## gaseous CHI, name: iodomethylene
r²SCAN-D4//ωB97X-D3(BJ) results
remark: not checked against measurements
vertical photodetachment energy of the anion: 2.06 eV

## gaseous Rh(NH3), name: amminerhodium
r²SCAN-D4//ωB97X-D3(BJ) results
remark: not checked against measurements; more diffuse functions might bind the anion more; the ion is at best metastable
vertical photodetachment energy of the anion: 0.42 eV

## gaseous Fe(CO)3(SMe2), name: tricarbonyl(dimethyl sulfide)iron
ωB97M-V//ωB97X-D3(BJ) results
remark: not checked against measurements
vertical photodetachment energy of the anion: 1.62 eV

## gaseous RuF2(CO)2, name: dicarbonyldifluororuthenium
B2GP-PLYP-D3(BJ)//ωB97X-D3(BJ) results
remark: not checked against measurements
vertical photodetachment energy of the anion: 4.69 eV

## gaseous MoO(NH2)2, name: diamidooxomolybdenum
B2GP-PLYP-D3(BJ)//ωB97X-D3(BJ) results
remark: not checked against measurements
vertical photodetachment energy of the anion: 1.07 eV

## gaseous As(NH2), name: amidoarsenic
ωB97M-V//ωB97X-D3(BJ) results
remark: not checked against measurements
vertical photodetachment energy of the anion: 0.75 eV

## gaseous CrO2F, name: fluorodioxochromium
PBE0-D3(BJ)//ωB97X-D3(BJ) results
remark: not checked against measurements
vertical photodetachment energy of the anion: 3.64 eV

## gaseous WOCl2, name: dichlorooxotungsten
B2GP-PLYP-D3(BJ)//ωB97X-D3(BJ) results
remark: not checked against measurements
vertical photodetachment energy of the anion: 2.04 eV

## gaseous RhCp(CNMe), name: (cyclopentadienyl)(methyl isocyanide)rhodium
ωB97M-V//ωB97X-D3(BJ) results
remark: not checked against measurements; spin-contaminated
vertical photodetachment energy of the anion: 1.60 eV

## gaseous Ni(MeCp)2, name: bis(methylcyclopentadienyl)nickel
ωB97M-V//ωB97X-D3(BJ) results
remark: not checked against measurements; the double hybrid and the other functionals disagree
vertical photodetachment energy of the anion: 1.46 eV

## gaseous CFCl2I, name: dichlorofluoroiodomethane
CCSD(T)//ωB97X-D3(BJ) results
remark: not checked against measurements; spin-contaminated
vertical photodetachment energy of the anion: 2.61 eV

## gaseous Re(OH)2, name: dihydroxorhenium
ωB97M-V//ωB97X-D3(BJ) results
remark: not checked against measurements
vertical photodetachment energy of the anion: 1.79 eV

## gaseous Ta(NtBu)H, name: (tert-butylimido)hydridotantalum
ωB97M-V//ωB97X-D3(BJ) results
remark: not checked against measurements; spin-contaminated; lacks the spin-orbit correction
vertical photodetachment energy of the anion: 1.13 eV

## gaseous 4-NCC6H4NH2, name: 4-aminobenzonitrile
CCSD(T)//ωB97X-D3(BJ) results
remark: not checked against measurements; more diffuse functions might bind the anion more; the ion is at best metastable
vertical photodetachment energy of the anion: 0.05 eV

## gaseous Ir(OMe), name: methoxoiridium
PBE0-D3(BJ)//ωB97X-D3(BJ) results
remark: not checked against measurements; a ground state's spin is unsure; not a one-electron transition, so may not be a spectrum's first strong band
vertical photodetachment energy of the anion: 1.40 eV

## gaseous ZrF(OH), name: fluoro(hydroxo)zirconium
B2GP-PLYP-D3(BJ)//ωB97X-D3(BJ) results
remark: not checked against measurements
vertical photodetachment energy of the anion: 0.86 eV

## gaseous SeCl(NHMe), name: chloro(methylamido)selenium
ωB97M-V//ωB97X-D3(BJ) results
remark: not checked against measurements; spin-contaminated
vertical electron detachment energy of the weakly bound anionic fragment complex: 4.23 eV

## gaseous HfCpCl, name: chloro(cyclopentadienyl)hafnium
PBE0-D3(BJ)//ωB97X-D3(BJ) results
remark: not checked against measurements
vertical photodetachment energy of the anion: 0.65 eV

## gaseous Mo(PH3), name: (phosphine)molybdenum
CCSD(T)//ωB97X-D3(BJ) results
remark: not checked against measurements; the ion is at best metastable
vertical photodetachment energy of the anion: 0.52 eV

## gaseous GaH3(PMe3), name: trihydrido(trimethylphosphine)gallium
B2GP-PLYP-D3(BJ)//ωB97X-D3(BJ) results
remark: not checked against measurements; the ion is at best metastable
vertical electron detachment energy of the weakly bound anionic fragment complex: 1.10 eV

## gaseous ZnEtI, name: ethyliodozinc
CCSD(T)//ωB97X-D3(BJ) results
remark: not checked against measurements; probably a little low, as the bonds to iodine come out too short
vertical photodetachment energy of the anion: 1.39 eV

## gaseous SiH2(PMe3), name: dihydrido(trimethylphosphine)silicon
r²SCAN-D4//ωB97X-D3(BJ) results
remark: not checked against measurements; the ion is at best metastable
vertical electron detachment energy of the weakly bound anionic fragment complex: 1.61 eV

## gaseous PhCOOH, name: benzoic acid
B2GP-PLYP-D3(BJ)//ωB97X-D3(BJ) results
remark: not checked against measurements
vertical photodetachment energy of the anion: 0.28 eV

## gaseous TaClBr2, name: dibromochlorotantalum
r²SCAN-D4//ωB97X-D3(BJ) results
remark: not checked against measurements
vertical photodetachment energy of the anion: 1.83 eV

## gaseous InMeF(dmp), name: (3-dimethylaminopropyl)fluoro(methyl)indium
ωB97M-V//ωB97X-D3(BJ) results
remark: not checked against measurements; the ion is at best metastable
vertical electron detachment energy of the rearranged anion: 1.01 eV

## gaseous RuOBr, name: bromooxoruthenium
B2GP-PLYP-D3(BJ)//ωB97X-D3(BJ) results
remark: not checked against measurements
vertical photodetachment energy of the anion: 3.02 eV

## gaseous IrCp(CO)(PMe3), name: carbonyl(cyclopentadienyl)(trimethylphosphine)iridium
B2GP-PLYP-D3(BJ)//ωB97X-D3(BJ) results
remark: not checked against measurements; the ion is at best metastable
vertical photodetachment energy of the anion: 0.78 eV

## gaseous WCl(OH), name: chloro(hydroxo)tungsten
r²SCAN-D4//ωB97X-D3(BJ) results
remark: not checked against measurements
vertical photodetachment energy of the anion: 1.30 eV

## gaseous PdF2, name: palladium difluoride
ωB97M-V//ωB97X-D3(BJ) results
remark: not checked against measurements
vertical photodetachment energy of the anion: 3.93 eV

## gaseous AsH2(NEtMe), name: (ethylmethylamino)arsine
B2GP-PLYP-D3(BJ)//ωB97X-D3(BJ) results
remark: not checked against measurements; spin-contaminated; the ion is at best metastable
vertical photodetachment energy of the anion: 0.97 eV

## gaseous Ru(PF3)3, name: tris(trifluorophosphine)ruthenium
B2GP-PLYP-D3(BJ)//ωB97X-D3(BJ) results
remark: not checked against measurements
vertical photodetachment energy of the anion: 3.54 eV

## gaseous NiS, name: nickel monosulfide
B2GP-PLYP-D3(BJ)//ωB97X-D3(BJ) results
remark: not checked against measurements; the double hybrid and the other functionals disagree; a ground state's spin is unsure; spin-contaminated; an electronic state is unsure; not a one-electron transition, so may not be a spectrum's first strong band
vertical photodetachment energy of the anion: 1.03 eV